Simulation summary

DFT-r2SCAN run on UTiNb₂O₁₀ (Fddd, orthorhombic) finished: electron density-of-states effective mass = 39 mₑ, conduction band effective density of states N_c at 300 K = 6.1e+21 cm^-3, gap to the next-higher conduction band = 0.00 eV, hole effective mass = 5.5 mₑ, hole density-of-states effective mass = 7.0 mₑ, N_v at 300 K = 4.6e+20 cm^-3